Calculated properties

crystal; space group; system; theory; remark; result
Ga2In2PAs3; Pm; neutral P-on-In antisite (site 2 of 4), supercell of 32 atoms; HSE06; -; calculated ε(lowest unoccupied) − ε(highest occupied) 0.000 eV
WO3; P-421m; substitutional Au impurity at the W site, 1/8 substitution; vdW-DF-cx; -; calculated ε(lowest unoccupied) − ε(highest occupied) 0.000 eV
SnSi7Ge8; P-4m2; substitutional B impurity at the Si site (site 3 of 4), 1/14 substitution; GFN1-xTB (tight binding); -; calculated ε(lowest unoccupied) − ε(highest occupied) 0.000 eV
RaIn2P2; P63/mmc; neutral Ra vacancy, 30-atom cell; PBEsol; doubtful: the cell isn't fully relaxed; calculated ε(lowest unoccupied) − ε(highest occupied) 0.000 eV
Sb4Te2Se; C2/m; Br substituting for Te (site 1 of 2), 1 in 12; r2SCAN+D3(BJ)-ATM; -; calculated ε(lowest unoccupied) − ε(highest occupied) 0.000 eV
NaLa2NbO6; R3; neutral La vacancy (site 2 of 2), 30-atom cell; DD-r2SCANH; -; "calculated ε(lowest unoccupied) − ε(highest occupied) 3.006 eV; total magnetization of the cell 3 Bohr magnetons; maximum site-projected spin moment 0.730 Bohr magnetons"
anti-ReO3 Cu3N; -; substitutional Ir impurity at the Cu site, 1/24 substitution; HSE06; doubtful: the moment doesn't fit the electron count, so bands are partly filled on this k-mesh; "calculated ε(lowest unoccupied) − ε(highest occupied) 0.000 eV; total magnetization of the cell 1 Bohr magnetons; maximum site-projected spin moment 0.727 Bohr magnetons"
Ga2PSb; P1; neutral P-on-Ga antisite (site 5 of 6), supercell of 24 atoms; HSE06; -; calculated ε(lowest unoccupied) − ε(highest occupied) 0.000 eV
Ga6P2As3Sb; Pm; substitutional Pb impurity at the Ga site (next to 1 As and 3 P), 1/12 substitution; optB86b-vdW; -; calculated ε(lowest unoccupied) − ε(highest occupied) 0.000 eV
Mg2TiO4; P4122; Bi substituting for Mg (6-fold site), 1 in 8; RS-DDH; -; "calculated ε(lowest unoccupied) − ε(highest occupied) 2.401 eV; total magnetization of the cell 1 Bohr magnetons; maximum site-projected spin moment 0.822 Bohr magnetons"
ZnYPS; -; substitutional As impurity at the S site in a sheet, 1/8 substitution; HISS; -; "calculated ε(lowest unoccupied) − ε(highest occupied) 1.052 eV; total magnetization of the cell 1 Bohr magnetons; maximum site-projected spin moment 0.507 Bohr magnetons"
Nb6Ta2AsP7; Amm2; neutral P self-interstitial, supercell of 32 atoms; HSE06; -; calculated ε(lowest unoccupied) − ε(highest occupied) 0.000 eV
AlCoMn2; F-43m; substitutional Ga impurity at the Mn site (next to 4 Co and 4 Mn), 1/16 substitution; BEEF-vdW; doubtful: the moment doesn't fit the electron count, so bands are partly filled on this k-mesh; calculated ε(lowest unoccupied) − ε(highest occupied) 0.000 eV
Ga2In5PSb6; Cm; -; r2SCAN; -; calculated ε(lowest unoccupied) − ε(highest occupied) 0.000 eV
Ba4Zr3O10; I4/mmm; P substituting for O (site 3 of 4), 1 in 20; PBEsol; -; calculated ε(lowest unoccupied) − ε(highest occupied) 0.000 eV
AlIn7Sb8; P1; substitutional Mg impurity at the In site (site 7 of 7), 1/14 substitution; SG4; -; calculated ε(lowest unoccupied) − ε(highest occupied) 0.000 eV